DFT results

crystal	system	theory	remark	result
gaseous WMe⁻	quintet, anion of: methyltungsten	ωB97X-D3(BJ)	-	W-C distance 2.154 Å
gaseous W(iPr)F5	name: pentafluoro(isopropyl)tungsten	ωB97X-D3(BJ)	-	W-C distance (center to ligand) 2.118 Å; shortest W-F distance (center to ligand) 1.850 Å; longest W-F distance (center to ligand) 1.863 Å; smallest C-W-F angle 79 degrees; largest C-W-F angle 146 degrees; smallest F-W-F angle 80 degrees
the gas-phase ligand exchange WOF4 + Al(CH3)3 → WO(CH3)F3 + Al(CH3)2F	-	ωB97X-D3(BJ)	-	W-C distance (new bond in the first product) 2.11 Å; W-C Mayer bond order (new bond in the first product) 1.05; Hirshfeld charge on the W in the first product 0.92 e; Al-F distance (new bond in the second product) 1.67 Å; Al-F Mayer bond order (new bond in the second product) 1.06; Hirshfeld charge on the Al in the second product 0.65 e
gaseous W(nPr)F5	-	PBE0-D3(BJ)	-	W-C distance (centre to ligand) 2.103 Å; shortest W-F distance (centre to ligand) 1.842 Å; longest W-F distance (centre to ligand) 1.855 Å; intrinsic atomic orbital charge on the central W 2.32 e; Bader charge on the central W 3.25 e
gaseous W(C6H6)⁻	doublet, anion of: (benzene)tungsten	ωB97X-D3(BJ)	a ground state's spin is unsure	W-C distance (center to ligand) 2.193 Å
gas-phase reaction WF6 + Si(CH3)(OSiH3)3 → W(CH3)F5 + SiF(OSiH3)3	second reactant: a molecular model of a methyl; surface modeled: a low-k organosilicate	ωB97X-D3(BJ)	-	W-C distance (new bond in the first product) 2.11 Å; W-C Mayer bond order (new bond in the first product) 1.09; Hirshfeld charge on the W in the first product 0.93 e; Si-F distance (new bond in the second product) 1.58 Å; Si-F Mayer bond order (new bond in the second product) 1.22; Hirshfeld charge on the Si at the reaction site in the second product 0.63 e
the transition state of the gas-phase ligand exchange WH2Cp2 + AlH3 → WH3Cp + AlH2Cp	triplet path, step 1 of 2	ωB97X-D3(BJ)	-	W-C distance (bond that the reaction breaks) 2.22 Å; W-C Mayer bond order (bond that the reaction breaks) 1.48; Al-H distance (bond that the reaction breaks) 1.76 Å; Al-H Mayer bond order (bond that the reaction breaks) 0.45; W-H distance (bond that the reaction forms) 1.80 Å; W-H Mayer bond order (bond that the reaction forms) 0.52